Simulation summary

| Compound | Symmetry | Functional | Result |
|---|---|---|---|
| Li₄ScMgBi₃ | C222₁, No. 20 | r2SCAN+rVV10 | formation energy -0.61 eV/atom |
| ZnHfF₆ | Fm3̄m, No. 225 | PBE | density 4.41 g/cm³; energy above competing phases -44 meV/atom; cohesive energy 5.04 eV/atom |